formula; symmetry; theory; result
tetragonal BiCoO3; P4mm; r2SCAN+U and HSE06; "electronic contribution to the dielectric constant 5.84; ionic dielectric constant 37.6; index of refraction (n) 2.42; double refraction 0.065; below-gap reflectance 0.172; electronic polarizability 9.73 Å³ per formula unit"
Cu2HfSe3; C2/m; HSE06; "electronic contribution to the dielectric constant 8.27; index of refraction (n) 2.88; double refraction 0.292; below-gap reflectance 0.234; electronic polarizability 21.2 Å³ per formula unit"
Ruddlesden-Popper Sr2TiO4; I4/mmm; r2SCAN; "axial strain εa (%) at a volume strain of 1% 0.33; axial strain εc (%) at a volume strain of 1% 0.34"
hexagonal Mg15Si; P-6m2; r2SCAN; "high-frequency edge of the phonon DOS 281 cm-1; phonon band centre 180 cm-1; Debye temperature from the mean lattice vibrational frequency 345 K; largest phonon DOS gap 0 cm-1; zero-point vibrational energy (ZPVE) 33.5 meV atom⁻¹; specific heat cv at 298 K 0.950 kJ/(kg K)"